Calculated properties

Compound	System	Theory	Remark	Result
Si in place of one Mo atom 1.5 Å below the Si-terminated Mo3Si(110) surface	Si relaxes off the site	rev-vdW-DF2	-	height of Si above the clean surface's top atoms -0.66 Å; displacement of Si from the lattice site 0.87 Å; distance from Si to the nearest Si 2.40 Å; distance from Si to the nearest Mo 2.48 Å; Bader charge of Si -0.08 e; largest displacement of a host atom 0.12 Å
Si substituting for one Pt atom at a depth of 2.3 Å in Pt(111)	-	rev-vdW-DF2	-	height of Si above the clean surface's top atoms -1.86 Å; displacement of Si from the lattice site 0.58 Å; distance from Si to the nearest Pt 2.46 Å; Bader charge of Si 1.27 e; largest displacement of a host atom 0.24 Å
single Si-for-Co substitution 3.8 Å deep in the Co/Si-terminated CoSi₂(110) slab	-	rev-vdW-DF2	-	height of Si above the clean surface's top atoms -3.69 Å; displacement of Si from the lattice site 0.10 Å; distance from Si to the nearest Si 2.47 Å; Bader charge of Si -0.60 e; largest displacement of a host atom 0.29 Å
NiSi₂(111) slab containing one Si_Ni antisite defect 0.7 Å from its Si-terminated surface	-	rev-vdW-DF2	-	height of Si above the clean surface's top atoms -0.22 Å; displacement of Si from the lattice site 0.50 Å; distance from Si to the nearest Si 2.45 Å; Bader charge of Si -0.11 e; largest displacement of a host atom 0.29 Å
Si in place of one Cu atom 3.6 Å below the Cu(100) surface	-	rev-vdW-DF2	-	height of Si above the clean surface's top atoms -3.54 Å; displacement of Si from the lattice site 0.02 Å; distance from Si to the nearest Cu 2.54 Å; Bader charge of Si 0.14 e; largest displacement of a host atom 0.08 Å
Si substituting for one Ta atom at a depth of 2.2 Å in Ta(110)	-	rev-vdW-DF2	-	height of Si above the clean surface's top atoms -2.49 Å; displacement of Si from the lattice site 0.25 Å; distance from Si to the nearest Ta 2.72 Å; Bader charge of Si -0.89 e; largest displacement of a host atom 0.19 Å
Si in place of one Rh atom in the top plane of the Rh(111) surface	-	rev-vdW-DF2	-	height of Si above the clean surface's top atoms -0.13 Å; displacement of Si from the lattice site 0.13 Å; distance from Si to the nearest Rh 2.55 Å; Bader charge of Si 0.55 e; largest displacement of a host atom 0.03 Å
single Si-for-Ru substitution 4.2 Å under the mixed Al–Ru termination of RuAl(110)	-	rev-vdW-DF2	-	height of Si above the clean surface's top atoms -4.03 Å; displacement of Si from the lattice site 0.19 Å; distance from Si to the nearest Al 2.63 Å; distance from Si to the nearest Ru 2.68 Å; Bader charge of Si -0.71 e; largest displacement of a host atom 0.20 Å
Si in place of one N atom 0.8 Å below the N-terminated ε-TaN(10-11) surface	Si relaxes off the site	rev-vdW-DF2	-	height of Si above the clean surface's top atoms 0.35 Å; displacement of Si from the lattice site 1.35 Å; distance from Si to the nearest N 1.92 Å; Bader charge of Si -0.10 e; largest displacement of a host atom 0.26 Å
Si/Mo(111)	1.9 Si atoms/nm², most stable site	rev-vdW-DF2	-	height of Si above the clean surface's top atoms 0.84 Å; distance from Si to the nearest Mo 2.51 Å; Bader charge of Si -0.45 e
single Si-for-Ti substitution in the uppermost atomic plane of Ti(0001)	-	rev-vdW-DF2	magnetic, but relaxed without spin	height of Si above the clean surface's top atoms 0.10 Å; displacement of Si from the lattice site 0.10 Å; distance from Si to the nearest Ti 2.80 Å; Bader charge of Si -1.52 e; largest displacement of a host atom 0.13 Å
NbSi₂(10-12) slab containing one Si_Nb antisite defect 1.2 Å from its Si-terminated surface	Si relaxes off the site	rev-vdW-DF2	-	height of Si above the clean surface's top atoms 0.02 Å; displacement of Si from the lattice site 2.06 Å; distance from Si to the nearest Si 2.29 Å; distance from Si to the nearest Nb 2.56 Å; Bader charge of Si -0.11 e; largest displacement of a host atom 1.12 Å
Ni₂Si(100) (δ phase, Ni termination) with Si on one top-plane Ni site	axes b < a < c	rev-vdW-DF2	-	height of Si above the clean surface's top atoms 0.11 Å; displacement of Si from the lattice site 0.15 Å; distance from Si to the nearest Si 2.48 Å; distance from Si to the nearest Ni 2.49 Å; Bader charge of Si 0.15 e; largest displacement of a host atom 0.34 Å
substitutional Si at the Al site 2.2 Å below the Al/Rh-terminated RhAl(110) surface	-	rev-vdW-DF2	-	height of Si above the clean surface's top atoms -2.17 Å; displacement of Si from the lattice site 0.01 Å; distance from Si to the nearest Rh 2.41 Å; Bader charge of Si 0.84 e; largest displacement of a host atom 0.07 Å
single Si-for-Co substitution 2.1 Å under the mixed Al–Co termination of CoAl(110)	-	rev-vdW-DF2	metastable, as a structure with a displaced host atom lies lower	height of Si above the clean surface's top atoms -1.66 Å; displacement of Si from the lattice site 0.48 Å; distance from Si to the nearest Co 2.35 Å; distance from Si to the nearest Al 2.57 Å; Bader charge of Si -0.81 e; largest displacement of a host atom 0.45 Å
Si/Ir(111)	1.7 Si atoms/nm², most stable site	rev-vdW-DF2	-	height of Si above the clean surface's top atoms 1.75 Å; distance from Si to the nearest Ir 2.38 Å; Bader charge of Si 0.96 e
single Si-for-Ir substitution 0.3 Å under the mixed Al–Ir termination of IrAl(110)	-	rev-vdW-DF2	-	height of Si above the clean surface's top atoms -0.17 Å; displacement of Si from the lattice site 0.09 Å; distance from Si to the nearest Ir 2.44 Å; distance from Si to the nearest Al 2.69 Å; Bader charge of Si 0.33 e; largest displacement of a host atom 0.57 Å
Si in place of one Al atom 2.3 Å below the Al-terminated θ-CuAl2(001) surface	-	rev-vdW-DF2	-	height of Si above the clean surface's top atoms -2.26 Å; displacement of Si from the lattice site 0.05 Å; distance from Si to the nearest Cu 2.53 Å; distance from Si to the nearest Al 2.61 Å; Bader charge of Si -0.66 e; largest displacement of a host atom 0.13 Å
Si substituting for one Ru atom 2.3 Å beneath the stepped Ru(10-15) surface	-	rev-vdW-DF2	-	height of Si above the clean surface's top atoms -2.36 Å; displacement of Si from the lattice site 0.07 Å; distance from Si to the nearest Ru 2.49 Å; Bader charge of Si 0.62 e; largest displacement of a host atom 0.14 Å